Calculated properties

crystal & symmetry & system & functional & remark & spin-up minus spin-down electron count in the atom's Voronoi cell [electrons] \\
\hline
polar orthorhombic HfO$_2$ & Pca2$_1$ & ($\mathrm{F_{O}}$–$\mathrm{Y_{Hf}}$) defect complex, charge -1, spin 1/2, on the O site with 3 Hf at a mean 2.10 Å, about C1 symmetry, nucleus: Hf with 7 O at 2.06 to 2.25 Å, 3.15 Å from the atom with the most spin & PBEsol on HSE06 geometries & this charge is never the stable one; the electron may be partly the host's own & 0.200 \\